First-principles data

compound  symmetry  method  result
CsMgTiBr6  C2  r2SCAN+U+rVV10  energy separation between the spin-up and spin-down valence band maxima 1.13 eV; CBM offset between the two spin channels 0.67 eV
Mg₃IrAl₃Ge₂  P-62m, hexagonal  r2SCAN meta-GGA  bulk resistivity times mean free path along the axis where the product is largest 13.4 ×10⁻¹⁶ Ω m²
Tl₂HgSnSe₄  I-42m, tetragonal  r2SCAN+rVV10  bulk elastic modulus 31 GPa
CaAgIn₄  Cmcm, orthorhombic  r2SCAN meta-GGA  mean atomic volume 25 Å³/atom
KLiMnBr4  P21/m  r2SCAN+U+rVV10 shifted to the HSE06 gap  direct absorption onset at α = 1 μm⁻¹ 4.87 eV; theoretical energy difference ΔE (absorption onset minus band gap) 0.10 eV; direct absorption onset at α = 10 μm⁻¹ 5.46 eV; absorption coefficient at 589 nm from direct transitions 0.00 per μm; ideal solar cell efficiency η (thickness L = 0.5 μm, direct absorption) 0.0 %
HfPt₅Si  P4/mmm, tetragonal  r2SCAN meta-GGA  elastic constant C11 338 GPa; elastic constant C12 215 GPa; elastic constant C13 170 GPa; elastic constant C33 387 GPa; elastic constant C44 86.9 GPa; elastic constant C66 137 GPa
Rb3Mg2NpS6  C2/m  r2SCAN+rVV10  electron effective mass along b 3.6 m₀; effective electron mass in the a direction 8.9 m₀
Y2Ni16Ga  R3m  r2SCAN meta-GGA  mean net atomic charge of Y from Bader analysis 1.76 e; mean net atomic charge of Ni from Bader analysis -0.24 e; mean net atomic charge of Ga from Bader analysis 0.39 e
BiTiWO₆  C2, monoclinic  r2SCAN+U  DOS effective mass md* of the conduction band 1.5 m₀; effective conduction band density of states (300 K) 4.5e+19 cm^-3; separation between the lowest conduction band and the next one of the same spin 0.25 eV; separation between the spin-up and spin-down conduction band minima 0.18 eV; hole effective mass 5.0 m₀; valence-band density-of-states effective mass 3.9 m₀
Sr₅Zn₄In  P4/mmm, tetragonal  r2SCAN meta-GGA  bulk resistivity times mean free path along the axis where the product is largest 22.3 ×10⁻¹⁶ Ω m²
yttrium oxyorthogermanate  Pnma, orthorhombic  r2SCAN meta-GGA  DOS effective mass md* of the conduction band 0.48 m₀; effective conduction band density of states (300 K) 8.5e+18 cm^-3; gap to the next-higher conduction band 0.46 eV; hole effective mass 3.0 m₀; valence-band density-of-states effective mass 11 m₀; valence band effective density of states Nv at 300 K 9e+20 cm^-3
Sr₃O₂F  Cmcm, orthorhombic  r2SCAN meta-GGA  average volume of strontium atoms by Bader partitioning 26.8 Å³; average volume of oxygen atoms by Bader partitioning 20.3 Å³; average volume of fluorine atoms by Bader partitioning 16.1 Å³
Ca₆In₂ON  Fm-3m, cubic  r2SCAN meta-GGA  mean net atomic charge of Ca from Bader analysis 1.34 e; mean net atomic charge of In from Bader analysis -2.20 e; mean net atomic charge of O from Bader analysis -1.59 e; mean net atomic charge of N from Bader analysis -2.07 e
C14H9Cl2N  P-1  r2SCAN+rVV10  rate of change of the band gap with pressure -92.6 meV/GPa; theoretical ∂Eg/∂(ln V) 1.09 eV; theoretical derivative of the smallest direct gap with respect to ln V 1.01 eV; K 11.8 GPa
Na₂NpCl₅  Cmcm, orthorhombic  r2SCAN+U  net magnetic moment μ 0.5 μB per atom
YCo4Si  P-6m2  r2SCAN meta-GGA  Fermi-level density of states 0.58 per eV per atom
YCu₄  I4/mmm, tetragonal  r2SCAN meta-GGA  bulk elastic modulus 110 GPa
RbMg₄Mn₆O₁₅  Im-3m, cubic  r2SCAN+U  ε″ (interband, 0.5 eV) 17; ε″ (interband, 0.75 eV) 4.2; ε″ (interband, 1 eV) 2.1; ε″ (interband, 1.25 eV) 1.4; ε″ (interband, 1.5 eV) 1.1; ε″ (interband, 2 eV) 0.72
TiNbB4  Immm  r2SCAN meta-GGA  average volume of titanium atoms by Bader partitioning 8.4 Å³; average volume of niobium atoms by Bader partitioning 11.3 Å³; average volume of boron atoms by Bader partitioning 8.4 Å³
RhIrPt  P3m1, trigonal  r2SCAN meta-GGA  ε″ (interband, 0.5 eV) 205; ε″ (interband, 0.75 eV) 117; ε″ (interband, 1 eV) 68; ε″ (interband, 1.25 eV) 52; ε″ (interband, 1.5 eV) 41; ε″ (interband, 2 eV) 28
K₃La₃PtO₈  R-3m, rhombohedral  r2SCAN meta-GGA  formation energy per atom -2.4 eV atom⁻¹
RbKPaO₄  I4mm, tetragonal  r2SCAN meta-GGA  magnetic polarization J 0.087 T; spin polarization at the Fermi level -94 %
Fe₅O₃F₇  C2, monoclinic  r2SCAN+U  iron 3d occupation number per atom 5.8; centre of gravity of the occupied Fe 3d states with respect to the top of the valence band -5.55 eV; oxygen 2p occupation number per atom 5.2; centre of gravity of the occupied O 2p states with respect to the top of the valence band -3.71 eV; fluorine 2p occupation number per atom 5.7; centre of gravity of the occupied F 2p states with respect to the top of the valence band -5.79 eV
CaAg₂Ga₃  C2/m, monoclinic  r2SCAN meta-GGA  ħω_p 4.58 eV; root-mean-square Fermi velocity 6.81 ×10⁵ m/s; product of electrical resistivity ρ and carrier mean free path λ 17.0 ×10⁻¹⁶ Ω m²; minimum unscreened plasma frequency 3.84 eV; largest principal plasma frequency 5.49 eV; ρλ product along the best axis 12.5 ×10⁻¹⁶ Ω m²